Calculated properties

ordered Cs0.5Rb0.5Br0.5Cl0.5 (F-43m) / r²SCAN+rVV10 / VB1–VB2 splitting 0.00 eV
AlRhO4 (I41md) / DFT (r2SCAN) / DOS at the Fermi level 0.15 per eV per atom
Pb2AsI (R-3m) / r²SCAN+rVV10 / electric field gradient (EFG) Vzz at lead nuclei 7.29 ×10²¹ V/m² / Pb quadrupolar asymmetry parameter ηQ 0.00 / electric field gradient (EFG) Vzz at arsenic nuclei -4.67 ×10²¹ V/m² / As quadrupolar asymmetry parameter ηQ 0.00 / magnitude of CQ(As) 35.1 MHz / frequency of the uppermost As NQR line 17.5 MHz
Ti2Ru5B4 (Pbam) / DFT (r2SCAN) / interband imaginary permittivity ε″ at 3 eV 27 / interband imaginary permittivity ε″ at 5 eV 13
Ti2CrNiIr2Al2 (P-4m2) / DFT (r2SCAN) / electric field gradient (EFG) Vzz at aluminum nuclei -0.58 ×10²¹ V/m² / Al quadrupolar asymmetry parameter ηQ 0.79 / magnitude of CQ(Al) 2.06 MHz / frequency of the uppermost Al NQR line 0.564 MHz
NbNi9As2 (P4/mmm) / DFT (r2SCAN) / Nb-4d N(EF) per eV per Nb atom 0.32 / Ni-3d N(EF) per eV per Ni atom 0.46 / As-4s N(EF) per eV per As atom 0.046 / As-4p N(EF) per eV per As atom 0.40
SrGa2P2 (R-3m) / DFT (r2SCAN) / magnitude of CQ(Ga) 27.1 MHz / frequency of the uppermost Ga NQR line 13.5 MHz / electric field gradient (EFG) Vzz at phosphorus nuclei -4.00 ×10²¹ V/m² / P quadrupolar asymmetry parameter ηQ 0.00
CeZr2GeO8 (I-42m) / DFT (r2SCAN) / calculated direct band gap 2.11 eV
LiPaAsO (P4/nmm) / DFT (r2SCAN) / ε1 at 633 nm 8.9 / ε″(633 nm) 4.8
Sr3ZnRu2O9 (P-3m1) / r²SCAN shifted to the HSE06 gap / calculated absorption onset relative to the band gap 0.23 eV / photon energy at which the direct absorption coefficient reaches 10 μm⁻¹ 3.00 eV / 589 nm absorption coefficient due to k-conserving transitions 0.00 per μm / ideal solar cell efficiency for a 0.5 μm thick absorber with direct absorption only 6.6 %
Ca3Pd4As4 (Pmmm) / DFT (r2SCAN) / interband imaginary permittivity ε″ at 0.5 eV 41 / interband imaginary permittivity ε″ at 0.75 eV 28 / interband imaginary permittivity ε″ at 1 eV 19 / interband imaginary permittivity ε″ at 1.25 eV 17 / interband imaginary permittivity ε″ at 1.5 eV 14 / interband imaginary permittivity ε″ at 2 eV 10
Ba3Pt2Zn2 (Immm) / DFT (r2SCAN) / electric field gradient (EFG) Vzz at zinc nuclei 7.16 ×10²¹ V/m² / Zn quadrupolar asymmetry parameter ηQ 0.15 / magnitude of CQ(Zn) 21.1 MHz / frequency of the uppermost Zn NQR line 6.31 MHz
Nb2Fe (I4/mcm) / DFT (r2SCAN) / d ln M/d ln V 2.21 / K 177 GPa
Ba2MgPd3As4 (P-4m2) / DFT (r2SCAN) / number of 4p electrons per arsenic atom in filled states 4.1 / As 4p-band center vs. EF (occupied states) -3.00 eV
Mn2FeSnO6 (P1) / r²SCAN+U / number of 3d electrons per manganese atom in filled states 5.0 / barycentre of the filled part of the Mn 3d band referenced to the valence band edge Ev -3.64 eV / number of 3d electrons per iron atom in filled states 5.7 / barycentre of the filled part of the Fe 3d band referenced to the valence band edge Ev -6.86 eV / number of 5s electrons per tin atom in filled states 0.6 / barycentre of the filled part of the Sn 5s band referenced to the valence band edge Ev -8.09 eV
W3Cr (Fm-3m) / DFT (r2SCAN) / volume 14.9 A^3/atom